When the S_O-S_O complex in alpha-quartz silica (ground-state configuration in each charge state) is calculated with DFT (r2SCAN) (remark: its two charges lie on unlike sites or axes; not checked against measurements), the (+1/0) CTL above the VBM is 1.49 eV, the pressure coefficient of the (+1/0) charge transition level with respect to the valence band edge is 57 meV/GPa and the rate of change with pressure of EC − ET for the (+1/0) level is 36 meV/GPa.

When Ca adatom on free-standing monolayer 2H-WS₂ is calculated with r2SCAN+rVV10 (remark: a shallow level, mostly set by the cell's size; depends on the cell's size; such values missed their lab check), the (+1/0) CTL above the VBM is 1.50 eV, the (+1/0) CTL below the CBM is 0.47 eV and the ε(+1/0) − E_vac is -4.45 eV.

We ran PBEsol on r2SCAN geometries on an extra Ag atom in amorphous Si3N4 (mean over cells' lowest sites) (remark: not checked against measurements; a learned potential made the glass; the guest binds to a flaw of the glass in some cells; a charge between them is left out, as it didn't stay on the guest) and found that its (+1/−1) CTL above the VBM is 1.63 eV.

We ran hybrid DFT (HSE06) on Ptᵢ in cubic boron phosphide (remark: a lower state may be missing; spin-orbit coupling matters here, and is left out; less sure for a partly filled d or f shell; this method missed its lab check) and found that its (+1/0) CTL above the VBM is 0.38 eV and its (+1/0) CTL below the CBM is 1.58 eV.

When Bi_Hf in hafnon (hafnium silicate) (spin-polarized, total moment 0 μB at charge state +1 and 1 μB at charge state 0) is calculated with HISS (remark: this method missed its lab check), the (+1/0) CTL above the VBM is 2.45 eV and the (+1/0) CTL below the CBM is 5.76 eV.

When N_O in sapphire (alumina) (spin-polarized, total moment 0 μB at charge state +3 and 1 μB at charge state +2) is calculated with HISS (remark: it has rearranged away from the named sites; this method missed its lab check), the (+3/+2) CTL above the VBM is 1.54 eV and the (+3/+2) CTL below the CBM is 7.91 eV.

When Mnᵢ in ordered In₀.₅Al₀.₅P (P4̄m2) is calculated with hybrid DFT (HSE06) (remark: a lower state may be missing; less sure for a partly filled d or f shell; this method missed its lab check), the (+2/+1) CTL above the VBM is 1.55 eV, the (+2/+1) CTL below the CBM is 0.72 eV, the (+1/0) CTL above the VBM is 2.15 eV and the (+1/0) CTL below the CBM is 0.11 eV.

When the Hf_Al-Mg_Al complex in wurtzite aluminum nitride (P6₃mc) (ground-state configuration in each charge state) is calculated with HSEsol (remark: its two charges lie on unlike sites or axes; not checked against measurements), the (+1/0) CTL above the VBM is 0.20 eV, the pressure coefficient of the (+1/0) charge transition level with respect to the valence band edge is -6 meV/GPa and the rate of change with pressure of EC − ET for the (+1/0) level is 48 meV/GPa.

When an interstitial Au atom in amorphous hydrogenated silicon carbonitride, a-SiCN:H, containing 39 at.% H (mean over the most stable site of each cell) is calculated with r2SCAN+rVV10 on r2SCAN geometries (remark: not checked against measurements; the glass is a bond-switching model), the (+1/−1) CTL above the VBM is 1.46 eV.

We ran hybrid DFT (HSE06) on Be_Ba in rhombohedral barium titanate (remark: the carriers may be the host's own; a charge may not be stable; the host's gap is unsure) and found that its (+2/0) CTL above the VBM is 1.09 eV and its (+2/0) CTL below the CBM is 3.07 eV.

We ran hybrid DFT (HSE06) on Mn_Al in ordered Ga₀.₇₅Al₀.₂₅P (P4̄3m) (ordered phase of the alloy) (remark: less sure for a partly filled d or f shell; a charge may not be stable; this method missed its lab check) and found that its (+1/0) CTL above the VBM is 0.06 eV and its (+1/0) CTL below the CBM is 2.23 eV.

When the Bi_Si-Siᵢ complex in diamond cubic silicon (spin-polarized, total moment 0 μB at charge state +3 and 1 μB at charge state +2) is calculated with DD-r2SCAN (remark: one charge is never the lowest (negative U); the pair isn't bound at some charges), the (+3/+2) CTL above the VBM is 0.25 eV and the (+3/+2) CTL below the CBM is 0.90 eV.

When CH_Se in free-standing monolayer 1T-ZrSe₂ is calculated with r2SCAN+rVV10 (remark: such values missed their lab check), the (+1/−1) CTL above the VBM is -0.02 eV, the (+1/−1) CTL below the CBM is 0.86 eV and the ε(+1/-1) − E_vac is -6.01 eV.

When an extra In atom in amorphous CaMgSi2O6 (mean over cells' lowest sites) is calculated with HSE06 on r2SCAN geometries (remark: not checked against measurements; a learned potential made the glass), the (+3/+1) CTL above the VBM is 2.94 eV and the (+1/0) CTL above the VBM is 4.89 eV.

When W_Mg in ordered Mg₀.₅Zn₀.₅O (Pmc2₁) (ordered phase of the alloy) is calculated with hybrid DFT (HSE06) (remark: spin-orbit coupling matters here, and is left out; less sure for a partly filled d or f shell; the host's gap may be too narrow), the (+4/+3) CTL above the VBM is 1.36 eV, the (+4/+3) CTL below the CBM is 2.50 eV, the (+3/+2) CTL above the VBM is 1.91 eV, the (+3/+2) CTL below the CBM is 1.96 eV, the (+2/+1) CTL above the VBM is 3.59 eV and the (+2/+1) CTL below the CBM is 0.27 eV.

When Pt on Bi's site in BiSbTe3 (P2/m) (an ordered alloy) is calculated with DD-RSH-CAM (remark: an unsure finite-size correction; spin-orbit coupling matters here, and is left out; less sure for a partly filled d or f shell; a charge may not be stable; this method missed its lab check), the (+1/0) CTL above the VBM is 0.21 eV, the (+1/0) CTL below the CBM is 0.26 eV, the (0/−1) CTL above the VBM is 0.22 eV and the (0/−1) CTL below the CBM is 0.25 eV.

When the Ge_La-Oᵢ complex in A-lanthanum oxide (ground-state configuration in each charge state) is calculated with DD-r2SCAN (remark: the pair may not be bound; not checked against measurements), the (+1/−1) CTL above the VBM is 2.09 eV, the pressure coefficient of the (+1/-1) charge transition level with respect to the valence band edge is 24 meV/GPa and the rate of change with pressure of EC − ET for the (+1/-1) level is -21 meV/GPa.

When the C_O-W_Hf complex in ordered Hf₀.₅Zr₀.₅O₂ (Pc) (atomically ordered alloy, global-minimum geometry for each charge state q) is calculated with DFT (r2SCAN) (remark: its two charges lie on unlike sites or axes; not checked against measurements), the (0/−1) CTL above the VBM is 3.48 eV, the pressure coefficient of the (0/-1) charge transition level with respect to the valence band edge is 25 meV/GPa and the rate of change with pressure of EC − ET for the (0/-1) level is -12 meV/GPa.

We ran hybrid DFT (HSE06) on Liᵢ in B20 ruthenium monosilicide (remark: an unsure finite-size correction; a lower state may be missing; spin-orbit coupling matters here, and is left out; a less sure level; a level near a band edge may be too shallow; the carriers may be the host's own; this method missed its lab check) and found that its (+1/0) CTL above the VBM is 0.47 eV and its (+1/0) CTL below the CBM is 0.27 eV.

When interstitial B inside the layer in free-standing monolayer 1T-HfS2 is calculated with r2SCAN+rVV10 (remark: a carrier spreads over the cell; such values missed their lab check), the (+1/0) CTL above the VBM is 1.37 eV, the (+1/0) CTL below the CBM is 0.26 eV, the ε(+1/0) − E_vac is -5.34 eV, the (0/−1) CTL above the VBM is 1.70 eV, the (0/−1) CTL below the CBM is -0.08 eV and the ε(0/-1) − E_vac is -5.01 eV.

When interstitial Fe in CuAu-ordered GaAlAs2 (P-4m2) (an ordered alloy) is calculated with hybrid DFT (HSE06) (remark: a lower state may be missing; less sure for a partly filled d or f shell; a charge may not be stable; this method missed its lab check), the (+2/+1) CTL above the VBM is 0.23 eV and the (+2/+1) CTL below the CBM is 1.61 eV.

When Bi on Si's site in Si2CN4 (Aea2) is calculated with hybrid DFT (HSE06) (remark: spin-orbit coupling matters here, and is left out; the carriers may be the host's own; a charge may not be stable; the host's gap may be too narrow; this method missed its lab check), the (+1/0) CTL above the VBM is 0.79 eV, the (+1/0) CTL below the CBM is 4.99 eV, the (−1/−2) CTL above the VBM is 5.14 eV and the (−1/−2) CTL below the CBM is 0.64 eV.

When Auᵢ in YAG (YAG) is calculated with G0W0 from r2SCAN + r2SCAN relaxation energies (remark: a lower state may be missing; spin-orbit coupling matters here, and is left out; less sure for a partly filled d or f shell; a charge may not be stable; an unsure finite-size correction; the carriers may be the host's own; the host's gap may be too narrow; not converged with the cell's size; not checked against measurements), the (+5/+3) CTL above the VBM is 0.05 eV.

When the Ti_Si-Hᵢ complex in 4H-silicon carbide (k-type Si site, M = 1 μB (q = 0), M = 0 μB (q = -1), metastable structure at q = 0) is calculated with HISS (remark: one charge is never the lowest (negative U); this method missed its lab check), the (0/−1) CTL above the VBM is 2.11 eV and the (0/−1) CTL below the CBM is 1.57 eV.

We ran hybrid DFT (HSE06) on Rh_Y in YAl₃N₄ (Cm) (ordered phase of the alloy) (remark: less sure for a partly filled d or f shell; the host's gap may be too narrow) and found that its (−1/−2) CTL above the VBM is 3.39 eV and its (−1/−2) CTL below the CBM is 0.34 eV.

We ran DD-r2SCAN on Hᵢ in B1 magnesium oxide (spin-polarized, total moment 1 μB at charge state 0 and 0 μB at charge state -1) (remark: one charge is never the lowest (negative U)) and found that its (0/−1) CTL above the VBM is 5.27 eV and its (0/−1) CTL below the CBM is 3.35 eV.

We ran HISS on Al on Hf's site next to Al on Hf's site in monoclinic HfO2 (P21/c) (net spin 1 μB at charge +1 and 0 μB at charge 0) (remark: the same atoms are lower as another defect; this method missed its lab check) and found that its (+1/0) CTL above the VBM is 1.39 eV and its (+1/0) CTL below the CBM is 5.18 eV.

When an extra Ti atom in amorphous AlN (mean over cells' lowest sites) is calculated with HSE06 on r2SCAN geometries (remark: not checked against measurements; a learned potential made the glass; an electronic state is unsure), the (+2/+1) CTL above the VBM is 1.68 eV and the (+1/0) CTL above the VBM is 2.74 eV.

When B on Si's site next to O on N's site in Si2N2O (Cmc21) (in its lowest form at each charge) is calculated with hybrid DFT (HSE06) (remark: the pair may not be bound; not checked against measurements), the (0/−2) CTL above the VBM is 5.69 eV, the pressure coefficient of the (0/-2) charge transition level with respect to the valence band edge is 25 meV/GPa and the rate of change with pressure of EC − ET for the (0/-2) level is 33 meV/GPa.

We ran HSE06 on r2SCAN geometries on an extra Cd atom in porous organosilicate dielectric (SiCOH) with 2 CH3 : 3 Si (mean over the most stable site of each cell) (remark: not checked against measurements; the glass is a bond-switching model) and found that its (+2/+1) CTL above the VBM is 2.14 eV and its (+1/0) CTL above the VBM is 2.45 eV.

We ran DD-RSH-CAM on Pt_Ge in ordered GeSe₀.₇₅S₀.₂₅ (P1̄) (ordered alloy, 2i site coordinated by 1 S and 2 Se, mean distance 2.53 Å) (remark: spin-orbit coupling matters here, and is left out; less sure for a partly filled d or f shell; a charge may not be stable) and found that its (+1/0) CTL above the VBM is 0.10 eV, its (+1/0) CTL below the CBM is 1.31 eV, its (0/−1) CTL above the VBM is 0.77 eV, its (0/−1) CTL below the CBM is 0.64 eV, its (−1/−2) CTL above the VBM is 0.82 eV and its (−1/−2) CTL below the CBM is 0.60 eV.

When H_S in zinc-blende ZnS (F4̄3m) is calculated with r2SCAN with HSE06 band edges (remark: the host's gap may be too narrow; this method missed its lab check), the (+1/−1) CTL above the VBM is 2.47 eV and the (+1/−1) CTL below the CBM is 0.91 eV.